* Sb4As2PNF2 (space group No. 8): DFT (r2SCAN) (remark: doubtful: it includes the strain energy of another functional's geometry) formation energy -0.41 eV per atom
* Ge4STe2Se, 2D form: revTPSS (remark: doubtful: it includes the strain energy of another functional's geometry) formation energy -0.11 eV per atom
* Cd3F2Br3Cl (space group No. 42): LAK (remark: doubtful: it includes the strain energy of another functional's geometry) formation energy -1.61 eV per atom
* double perovskite Ca2ZnWO6: RPBE (remark: doubtful: it includes the strain energy of another functional's geometry) formation energy -2.22 eV per atom
* Bi2Sb2Se3Te3 (space group No. 12), 2D form, 1 monolayer: MACE-MPA-0+D3(BJ) (machine-learned potential) formation energy -0.20 eV per atom
* TiSnSe2Te2 (space group Pm), sheet, 1 layer: PET-MAD-S 1.6 (machine-learned potential) (remark: doubtful: it includes the strain energy of another functional's geometry) formation energy -0.63 eV per atom
* Y2Pd2Pb (space group No. 127): PET-OMat-S (machine-learned potential) formation energy -0.85 eV per atom
* Ti2TaPd3SiGe2 (space group Pm): SevenNet-0 (machine-learned potential) formation energy -0.68 eV per atom